{"compound": "VTa3Ti4C8", "space_group": "C2/m", "system": "[001] axis strained uniaxially by +1.2%", "method": "DFT (r2SCAN)", "remark": "doubtful: the average over energy may be far from the value at the Fermi level itself, and can even change the other way", "electronic DOS in a window of about ±0.4 eV centered on the Fermi energy [states/eV per atom]": 0.333}
{"compound": "HfVO4", "space_group": "P21/c", "method": "DFT-PBEsol", "remark": "doubtful", "electronic DOS in a window of about ±0.4 eV centered on the Fermi energy [states/eV per atom]": 0.420, "spin polarization ratio near the Fermi energy [%]": 95.66}
{"compound": "Sn3GeTe8", "space_group": "P2/m", "method": "LDA+SOC", "electronic DOS in a window of about ±0.4 eV centered on the Fermi energy [states/eV per atom]": 0.555}
{"compound": "Ti3Nb2Cr3N8", "space_group": "Pm", "method": "DFT-PBEsol", "electronic DOS in a window of about ±0.4 eV centered on the Fermi energy [states/eV per atom]": 0.450, "spin polarization ratio near the Fermi energy [%]": 2.86, "largest on-site spin moment [μ_B]": 1.829}